DFT results

Q: What does r2SCAN+D3(BJ)-ATM give for monoclinic C4H3N3 (No. 7) (uniaxial strain ε = +3% along [001])?
A: The hole conductivity effective mass (directional harmonic mean) is 5.326 m_e, the E_strained − E_unstrained is 1.352 meV atom⁻¹ and the longitudinal stress in uniaxial tension (+) or compression (−) is 1.292 GPa.

Task: estimate the optB88-vdW result for triclinic C6H14P4O4Te2 (No. 2) ((001) biaxial strain, ε = +2.4%).
Answer: calculated energy gap 0.61 eV